Computed values

| compound | case | theory | shortest Ag-Ru distance [Å] | Bader charge of the Ag solute [e] | expansion normal to the boundary, relative to the clean one [Å] |
|---|---|---|---|---|---|
| Ag at the (11-21)[1-100] symmetric tilt boundary in hexagonal close-packed Ru | substituting for Ru, 1.19 solute atoms per nm² | r2SCAN meta-GGA | 2.61 | -0.12 | 0.02 |